| crystal | space group | functional | frequency of the lowest Γ-point optical mode (negative values denote imaginary frequencies) [cm⁻¹] |
|---|---|---|---|
| cubic Sr1 Y1 Zn2 | Fm-3m, no. 225 | LDA | 84.54 |